First-principles data

Crystal	Symmetry	Case	Theory	Remark	Result
MnNaH₃	Pm3̄m, cubic	-	HSE06	not the ground state	net spin moment 0.00 μ_B/atom
Hg₃PbSe₂Te₂	Cm, monoclinic	-	PBEsol	-	theoretical density 7.656 g/cm3; mean nearest-neighbour (NN) spacing 2.711 Å; unit cell dimension a 16.71 Å; cell length b 4.489 Å; c-axis lattice parameter 7.592 Å; ∠(a, c) of the conventional cell 111.5 °
ReMoTe₄	P6̄m2, hexagonal	3 GPa	PBEsol	-	net spin moment 0.00 μ_B/atom
Al₂Ga₂InP₅	Imm2, orthorhombic	biaxial ε∥ = -1.2%, (010) plane	vdW-DF-cx	-	harmonic mean of the directional hole effective masses 0.256 m_0; E_strain 3.198 meV/atom; average in-plane stress (σxx + σyy)/2 (tensile > 0) -1.961 GPa